When amorphous Hf55Y39Al6 oxide is calculated with r2SCAN (remark: a learned potential made the glass), the static dielectric constant is 18.016.
We ran r2SCAN on melt-quenched amorphous Al–Hf–Zr–Si–O (23.5 at.% Al, 6 at.% Hf, 6 at.% Zr, 1.9 at.% Si and 62.8 at.% O) (remark: a learned potential made the glass) and found that its static dielectric constant is 12.068.
We ran r2SCAN on melt-quenched amorphous Hf–Al–O–N (32.2 at.% Hf, 5.7 at.% Al, 40.4 at.% O and 21.7 at.% N) (remark: a learned potential made the glass) and found that its static dielectric constant is 21.639.
When melt-quenched amorphous Si–Al–Ti–O (23.5 at.% Si, 7.6 at.% Al, 3.5 at.% Ti and 65.4 at.% O) is calculated with r2SCAN (remark: a learned potential made the glass), the static dielectric constant is 4.825.